Simulation summary

iron trialuminide in P42/mnm by HSE06 => theoretical band gap 0.72 eV
Ni3Ag3Sn2 (11-20) surface in R-3m, 8.7 Å slab by r2SCAN => theoretical band gap 0.00 eV
Bi4SeS3Cl4 in Pm by HSE06@PBE => theoretical band gap 2.42 eV
Ni2Cu7 (10-10) surface in P-31m, 7.5 Å slab by HSE06 => theoretical band gap 0.00 eV
TaFeB (10-10) surface in P-62m, 20.5 Å slab by vdW-DF-cx => theoretical band gap 0.00 eV
MoCr2 (10-10) surface in P63/mmc, 12.4 Å slab by HSE06 => theoretical band gap 0.00 eV
RbI2 in I4/mmm by r2SCAN => theoretical band gap 1.84 eV
SrCa2Cu9 (100) surface in C2/m, 12.6 Å slab by HSE06 => theoretical band gap 0.00 eV
SrGaTaO5 in C2/c by HSE06 => theoretical band gap 5.27 eV
HfNbCoSi2 (010) surface in C2/m, 5.7 Å slab by r2SCAN => theoretical band gap 0.00 eV
ordered InP0.2As0.8 (100) surface in I4/mmm, 6.0 Å slab by WC => theoretical band gap 0.00 eV
MgCdZn2Se4 in Cm by HISS => theoretical band gap 2.66 eV
ZrNb2C2 (100) surface in Immm, 8.1 Å slab by BEEF-vdW => theoretical band gap 0.00 eV
Zr5Ti4Ir4 in I4/m by PBEsol => theoretical band gap 0.00 eV
VRu5 in P1 by SOGGA => theoretical band gap 0.00 eV
La6CN2 in P-1, (110) surface, 6.2 Å film by HISS => theoretical band gap 0.00 eV
PtAg3 (11-20) surface in R-3m, 4.2 Å slab by HSE06 => theoretical band gap 0.00 eV
BeCdSn2P4 in I-4 by vdW-DF3-opt1 => theoretical band gap 0.75 eV
BaCuPS4 in I-4, (100) surface, 6.8 Å film by HISS => theoretical band gap 4.16 eV
Ta5W4Cu in P4/mmm, (101) surface, 12.6 Å film by WC => theoretical band gap 0.00 eV
LaLu2AlO6 in Pmn21 by mBEEF => theoretical band gap 4.47 eV
ZrMn2B2 (100) surface in I4/mmm, 11.8 Å slab by HISS => theoretical band gap 0.00 eV
Ca3ZnIn4N4 in I4mm by r2SCAN => theoretical band gap 0.00 eV
La3IrO7 in Cmcm by HSE06 (remark: doubtful) => theoretical band gap 0.94 eV